CsLuSe₂ (space group R3̄m, rhombohedral) by LAK => average electron effective mass 0.45 m₀
Al₄SbAsBi₂ (space group P4̄m2, tetragonal), 1 + 1 superlattice by r2SCAN+D3(BJ) => average electron effective mass 0.08 m₀
MgCdSeS (space group I2₁2₁2₁, orthorhombic), 1 + 1 superlattice by DFT-PBEsol => average electron effective mass 0.17 m₀
SnGeTeSe (space group Pm, monoclinic) by MS2 => average electron effective mass 0.18 m₀
BST 50/50 (space group P4/mmm, tetragonal), 1 + 1 superlattice by DFT-PBE => average electron effective mass 0.58 m₀
Al2AsP (space group R3m) by revPBE => average electron effective mass 0.32 m₀
Ba₂TeSe (space group P4/mmm, tetragonal), 1 + 1 superlattice by DFT (LDA) (remark: doubtful) => average electron effective mass 0.36 m₀
HfGeZr2O8 (space group P1), 1 + 1 superlattice by DFT-PBEsol => average electron effective mass 2.95 m₀
CdMgO₂ (space group P4̄m2, tetragonal) by DFT-PBEsol => average electron effective mass 0.21 m₀
Sc₂TaNbO₈ (space group Cmmm, orthorhombic), 1 + 1 superlattice by DFT-PBE (remark: doubtful) => average electron effective mass 0.96 m₀
tetragonal barium dioxide (space group I4/mmm, tetragonal) by PW91 => average electron effective mass 0.58 m₀